Relaxed structures from a DFT study of Cl at the Σ5 (210)[001] symmetric tilt grain boundary in bcc W

They can include metastable forms and reference structures, such as a clean host or a free molecule. Learned potentials proposed many of the starting structures, and made any amorphous part.

A slab (W146), relaxed in r2SCAN with the first 21 atoms held:
146
Lattice="12.676 0 0 0 7.0861 0 0 0 38.6" pbc="T T F"
W 5.509 6.376 17.733
W 2.324 6.441 17.822
W 8.72 6.402 17.778
W 11.882 6.481 17.849
W 0.792 4.147 18.247
W 3.969 4.187 18.225
W 7.107 4.219 18.223
W 10.26 4.182 18.231
W 5.672 1.766 18.973
W 8.247 1.747 19.135
W 3.168 1.678 19.284
W 10.762 1.746 19.426
W 0.662 1.762 19.589
W 5.533 4.149 20.318
W 2.357 4.187 20.337
W 8.745 4.184 20.334
W 11.898 4.22 20.34
W 4.002 6.439 20.74
W 7.122 6.482 20.714
W 0.82 6.38 20.831
W 10.286 6.406 20.784
W 2.316 4.889 6.497
W 11.899 4.889 6.498
W 0.77 2.865 7.105
W 3.872 2.883 7.124
W 10.345 2.884 7.126
W 7.11 2.754 7.166
W 2.37 0.748 7.742
W 5.527 0.806 7.741
W 8.692 0.805 7.744
W 11.846 0.75 7.747
W 0.77 5.675 8.386
W 3.941 5.684 8.373
W 10.277 5.684 8.376
W 7.109 5.755 8.456
W 5.528 3.578 9.097
W 8.69 3.577 9.101
W 2.355 3.546 9.159
W 11.861 3.547 9.161
W 0.769 1.4 9.837
W 3.948 1.423 9.826
W 7.11 1.433 9.847
W 10.269 1.423 9.831
W 5.532 6.385 10.514
W 8.687 6.384 10.517
W 2.365 6.38 10.55
W 11.85 6.38 10.556
W 3.947 4.267 11.245
W 0.769 4.273 11.271
W 7.11 4.262 11.251
W 10.27 4.268 11.254
W 5.522 2.14 11.943
W 8.698 2.14 11.949
W 2.348 2.136 11.966
W 11.866 2.138 11.97
W 7.112 0.011 12.647
W 0.766 0.018 12.689
W 3.93 0.014 12.656
W 10.287 0.016 12.669
W 2.349 4.984 13.395
W 5.523 4.988 13.37
W 8.697 4.989 13.38
W 11.864 4.984 13.402
W 3.936 2.858 14.046
W 7.11 2.859 14.032
W 0.768 2.858 14.088
W 10.28 2.86 14.067
W 2.343 0.714 14.797
W 5.522 0.712 14.758
W 8.703 0.714 14.775
W 11.865 0.719 14.816
W 3.938 5.699 15.516
W 7.11 5.695 15.503
W 10.281 5.708 15.537
W 0.767 5.717 15.569
W 5.537 3.55 16.15
W 2.37 3.56 16.175
W 8.676 3.561 16.161
W 11.855 3.561 16.184
W 3.956 1.411 16.801
W 7.111 1.399 16.758
W 10.23 1.431 16.883
W 0.78 1.456 16.979
W 5.547 1.457 21.583
W 8.775 1.432 21.678
W 2.373 1.414 21.764
W 11.896 1.403 21.804
W 0.793 3.55 22.413
W 3.957 3.564 22.391
W 7.148 3.56 22.375
W 10.329 3.563 22.403
W 2.391 5.702 23.046
W 5.56 5.719 22.993
W 8.724 5.71 23.025
W 11.895 5.698 23.059
W 7.14 0.721 23.747
W 0.807 0.716 23.808
W 3.986 0.717 23.764
W 10.302 0.715 23.786
W 2.392 2.861 24.519
W 5.56 2.86 24.475
W 8.726 2.859 24.493
W 11.895 2.863 24.534
W 0.806 4.989 25.187
W 3.978 4.988 25.173
W 7.14 4.982 25.154
W 10.308 4.99 25.183
W 2.397 0.018 25.909
W 5.563 0.02 25.876
W 8.717 0.019 25.89
W 11.894 0.017 25.918
W 0.807 2.146 26.627
W 3.98 2.137 26.605
W 7.141 2.142 26.594
W 10.305 2.137 26.611
W 2.388 4.272 27.313
W 5.557 4.27 27.294
W 8.725 4.271 27.3
W 11.9 4.272 27.319
W 0.806 6.385 28.035
W 3.966 6.385 28.03
W 7.14 6.382 27.98
W 10.319 6.385 28.038
W 2.385 1.432 28.742
W 5.556 1.408 28.736
W 8.726 1.408 28.74
W 11.903 1.432 28.747
W 7.142 3.542 29.397
W 3.974 3.552 29.415
W 10.311 3.551 29.42
W 0.805 3.596 29.458
W 2.375 5.715 30.173
W 5.562 5.682 30.165
W 8.722 5.683 30.168
W 11.91 5.715 30.176
W 7.143 0.742 30.817
W 0.804 0.822 30.814
W 3.945 0.768 30.845
W 10.34 0.768 30.852
W 2.448 2.906 31.448
W 5.578 2.871 31.482
W 8.705 2.872 31.486
W 11.838 2.906 31.451
W 7.14 4.8 32.106
W 4.056 4.94 32.058
W 10.231 4.94 32.061
